transition-state theory on optB88-vdW//r²SCAN+rVV10 run on methylated amorphous SiO2 (a model of SiOCH), with 2.8 Si-CH3 and 1.4 OH per nm², Co(CO)3(NO) adsorbed, 1.45 nm² cell (remark: not checked against measurements; one patch of a glass that a learned potential made; the slab may have a lower form) finished: Arrhenius activation energy of molecular desorption (250 °C) = 0.52 eV, log10 of the rate constant of molecular desorption in s⁻¹ (150 °C) = 10.7, log10 of the rate constant of molecular desorption in s⁻¹ (250 °C) = 11.9, log10 of the rate constant of molecular desorption in s⁻¹ (350 °C) = 12.7